Q: What does DFT-r2SCAN give for Er$_{2}$OS$_{2}$ (space group P2$_{1}$/c, no. 14)?
A: The 1D u$_{rms}$(Er) at 298 K is 0.074 angstrom, the 1D u$_{rms}$(O) at 298 K is 0.076 angstrom and the 1D u$_{rms}$(S) at 298 K is 0.083 angstrom.

Task: estimate the r2SCAN+U result for MgTi$_{2}$O$_{4}$ (space group I4$_{1}$/a, no. 88).
Answer: 1D u$_{rms}$(Mg) at 298 K 0.072 angstrom, 1D u$_{rms}$(Ti) at 298 K 0.065 angstrom and 1D u$_{rms}$(O) at 298 K 0.072 angstrom

Q: What does DFT-r2SCAN give for RbPdF3 (space group Pm-3m)?
A: The 1D u$_{rms}$(Rb) at 298 K is 0.129 angstrom, the 1D u$_{rms}$(Pd) at 298 K is 0.075 angstrom and the 1D u$_{rms}$(F) at 298 K is 0.135 angstrom.

Q: What does DFT-r2SCAN give for 2-manganese tetraphosphide?
A: The 1D u$_{rms}$(Mn) at 298 K is 0.049 angstrom and the 1D u$_{rms}$(P) at 298 K is 0.059 angstrom.

Task: estimate the r2SCAN+U result for SrMn$_{3}$(PO$_{4}$)$_{3}$ (space group Imma, no. 74).
Answer: 1D u$_{rms}$(Sr) at 298 K 0.092 angstrom, 1D u$_{rms}$(Mn) at 298 K 0.079 angstrom, 1D u$_{rms}$(P) at 298 K 0.068 angstrom and 1D u$_{rms}$(O) at 298 K 0.090 angstrom

Q: What does DFT-r2SCAN give for CaGeWO$_{6}$ (space group P$\bar{3}$1c, no. 163)?
A: The 1D u$_{rms}$(Ca) at 298 K is 0.093 angstrom, the 1D u$_{rms}$(Ge) at 298 K is 0.075 angstrom, the 1D u$_{rms}$(W) at 298 K is 0.081 angstrom and the 1D u$_{rms}$(O) at 298 K is 0.087 angstrom.

Q: What does DFT-r2SCAN give for L12 Fe$_{3}$Ga?
A: The 1D u$_{rms}$(Fe) at 298 K is 0.070 angstrom and the 1D u$_{rms}$(Ga) at 298 K is 0.069 angstrom.

Task: estimate the DFT-r2SCAN result for ErPdTl (space group P-62m).
Answer: 1D u$_{rms}$(Er) at 298 K 0.098 angstrom, 1D u$_{rms}$(Pd) at 298 K 0.100 angstrom and 1D u$_{rms}$(Tl) at 298 K 0.095 angstrom

Q: What does r2SCAN+rVV10 give for Ba$_{3}$AlS$_{4}$Cl (space group Pnma, no. 62)?
A: The 1D u$_{rms}$(Ba) at 298 K is 0.109 angstrom, the 1D u$_{rms}$(Al) at 298 K is 0.091 angstrom, the 1D u$_{rms}$(S) at 298 K is 0.114 angstrom and the 1D u$_{rms}$(Cl) at 298 K is 0.134 angstrom.

Task: estimate the DFT-r2SCAN result for Ba3Zr2O7 (space group I4/mmm).
Answer: 1D u$_{rms}$(Ba) at 298 K 0.086 angstrom, 1D u$_{rms}$(Zr) at 298 K 0.058 angstrom and 1D u$_{rms}$(O) at 298 K 0.105 angstrom

Task: estimate the r2SCAN+U result for GaCrSbO6 (space group P42nm).
Answer: 1D u$_{rms}$(Ga) at 298 K 0.060 angstrom, 1D u$_{rms}$(Cr) at 298 K 0.053 angstrom, 1D u$_{rms}$(Sb) at 298 K 0.051 angstrom and 1D u$_{rms}$(O) at 298 K 0.069 angstrom

Task: estimate the DFT-r2SCAN result for NaSr$_{3}$TaO$_{6}$ (space group R$\bar{3}$c, no. 167).
Answer: 1D u$_{rms}$(Na) at 298 K 0.101 angstrom, 1D u$_{rms}$(Sr) at 298 K 0.079 angstrom, 1D u$_{rms}$(Ta) at 298 K 0.060 angstrom and 1D u$_{rms}$(O) at 298 K 0.088 angstrom

Q: What does r2SCAN+rVV10 give for Bi$_{2}$Sn$_{3}$Se$_{6}$ (space group R$\bar{3}$m, no. 166)?
A: The 1D u$_{rms}$(Bi) at 298 K is 0.116 angstrom, the 1D u$_{rms}$(Sn) at 298 K is 0.122 angstrom and the 1D u$_{rms}$(Se) at 298 K is 0.105 angstrom.

Task: estimate the DFT-r2SCAN result for beta-BaCu$_{2}$S$_{2}$.
Answer: 1D u$_{rms}$(Ba) at 298 K 0.109 angstrom, 1D u$_{rms}$(Cu) at 298 K 0.134 angstrom and 1D u$_{rms}$(S) at 298 K 0.096 angstrom

Q: What does DFT-r2SCAN give for LaCuW$_{2}$O$_{8}$ (space group P$\bar{1}$, no. 2)?
A: The 1D u$_{rms}$(La) at 298 K is 0.078 angstrom, the 1D u$_{rms}$(Cu) at 298 K is 0.121 angstrom, the 1D u$_{rms}$(W) at 298 K is 0.071 angstrom and the 1D u$_{rms}$(O) at 298 K is 0.097 angstrom.

Task: estimate the DFT-r2SCAN result for LaTaO4 (space group P2/c).
Answer: 1D u$_{rms}$(La) at 298 K 0.066 angstrom, 1D u$_{rms}$(Ta) at 298 K 0.060 angstrom and 1D u$_{rms}$(O) at 298 K 0.083 angstrom

Task: estimate the DFT-r2SCAN result for Lu$_{3}$Au$_{3}$Sb$_{4}$ (space group I$\bar{4}$3d, no. 220).
Answer: 1D u$_{rms}$(Lu) at 298 K 0.099 angstrom, 1D u$_{rms}$(Au) at 298 K 0.097 angstrom and 1D u$_{rms}$(Sb) at 298 K 0.086 angstrom

Task: estimate the r2SCAN+rVV10 result for NaPrTe$_{2}$ (space group Fd$\bar{3}$m, no. 227).
Answer: 1D u$_{rms}$(Na) at 298 K 0.158 angstrom, 1D u$_{rms}$(Pr) at 298 K 0.109 angstrom and 1D u$_{rms}$(Te) at 298 K 0.109 angstrom

Task: estimate the DFT-r2SCAN result for AgAlGeO$_{4}$ (space group I$\bar{4}$, no. 82).
Answer: 1D u$_{rms}$(Ag) at 298 K 0.134 angstrom, 1D u$_{rms}$(Al) at 298 K 0.085 angstrom, 1D u$_{rms}$(Ge) at 298 K 0.086 angstrom and 1D u$_{rms}$(O) at 298 K 0.106 angstrom

Task: estimate the r2SCAN+U result for perovskite rubidium cobalt trifluoride.
Answer: 1D u$_{rms}$(Rb) at 298 K 0.101 angstrom, 1D u$_{rms}$(Co) at 298 K 0.073 angstrom and 1D u$_{rms}$(F) at 298 K 0.105 angstrom

Task: estimate the DFT-r2SCAN result for calcium wolframate (CaWO$_{4}$) (space group I4$_{1}$/a, no. 88).
Answer: 1D u$_{rms}$(Ca) at 298 K 0.085 angstrom, 1D u$_{rms}$(W) at 298 K 0.077 angstrom and 1D u$_{rms}$(O) at 298 K 0.097 angstrom

Task: estimate the DFT-r2SCAN result for karrooite (magnesium dititanate).
Answer: 1D u$_{rms}$(Mg) at 298 K 0.071 angstrom, 1D u$_{rms}$(Ti) at 298 K 0.063 angstrom and 1D u$_{rms}$(O) at 298 K 0.078 angstrom

Task: estimate the DFT-r2SCAN result for SrHo$_{2}$S$_{4}$ (space group Pnma, no. 62).
Answer: 1D u$_{rms}$(Sr) at 298 K 0.099 angstrom, 1D u$_{rms}$(Ho) at 298 K 0.084 angstrom and 1D u$_{rms}$(S) at 298 K 0.090 angstrom

Q: What does r2SCAN+rVV10 give for Mg$_{2}$Cd$_{2}$TeSe$_{3}$ (space group C2, no. 5)?
A: The 1D u$_{rms}$(Mg) at 298 K is 0.132 angstrom, the 1D u$_{rms}$(Cd) at 298 K is 0.143 angstrom, the 1D u$_{rms}$(Te) at 298 K is 0.125 angstrom and the 1D u$_{rms}$(Se) at 298 K is 0.122 angstrom.

Q: What does r2SCAN+rVV10 give for Sr$_{4}$Se$_{3}$S (space group R$\bar{3}$m, no. 166)?
A: The 1D u$_{rms}$(Sr) at 298 K is 0.093 angstrom, the 1D u$_{rms}$(Se) at 298 K is 0.093 angstrom and the 1D u$_{rms}$(S) at 298 K is 0.094 angstrom.

Task: estimate the DFT-r2SCAN result for half-Heusler ErNiSb.
Answer: 1D u$_{rms}$(Er) at 298 K 0.069 angstrom, 1D u$_{rms}$(Ni) at 298 K 0.080 angstrom and 1D u$_{rms}$(Sb) at 298 K 0.068 angstrom

Task: estimate the DFT-r2SCAN result for strontium metaborate (SrB$_{2}$O$_{4}$) (space group Pbcn, no. 60).
Answer: 1D u$_{rms}$(Sr) at 298 K 0.085 angstrom, 1D u$_{rms}$(B) at 298 K 0.092 angstrom and 1D u$_{rms}$(O) at 298 K 0.110 angstrom

Q: What does DFT-r2SCAN give for Ni$_{7}$PdSi$_{8}$ (space group P$\bar{1}$, no. 2)?
A: The 1D u$_{rms}$(Ni) at 298 K is 0.068 angstrom, the 1D u$_{rms}$(Pd) at 298 K is 0.065 angstrom and the 1D u$_{rms}$(Si) at 298 K is 0.071 angstrom.

Task: estimate the r2SCAN+U result for manganese dinitrate (Mn(NO$_{3}$)$_{2}$) (space group Pa$\bar{3}$, no. 205).
Answer: 1D u$_{rms}$(Mn) at 298 K 0.139 angstrom, 1D u$_{rms}$(N) at 298 K 0.131 angstrom and 1D u$_{rms}$(O) at 298 K 0.161 angstrom

Task: estimate the r2SCAN+rVV10 result for Ca$_{2}$TeSe (space group R$\bar{3}$m, no. 166).
Answer: 1D u$_{rms}$(Ca) at 298 K 0.102 angstrom, 1D u$_{rms}$(Te) at 298 K 0.094 angstrom and 1D u$_{rms}$(Se) at 298 K 0.095 angstrom

Q: What does DFT-r2SCAN give for Pb2UO2(PO4)2 (space group P-1)?
A: The 1D u$_{rms}$(Pb) at 298 K is 0.117 angstrom, the 1D u$_{rms}$(U) at 298 K is 0.085 angstrom, the 1D u$_{rms}$(P) at 298 K is 0.088 angstrom and the 1D u$_{rms}$(O) at 298 K is 0.121 angstrom.

Task: estimate the r2SCAN+rVV10 result for botallackite (dicopper chloride trihydroxide).
Answer: 1D u$_{rms}$(Cu) at 298 K 0.100 angstrom, 1D u$_{rms}$(O) at 298 K 0.101 angstrom, 1D u$_{rms}$(H) at 298 K 0.166 angstrom and 1D u$_{rms}$(Cl) at 298 K 0.131 angstrom